Simulation summary

1. MoRu3 (Pmm2): DFT-PBEsol room-temperature resistivity 15.2 μΩ·cm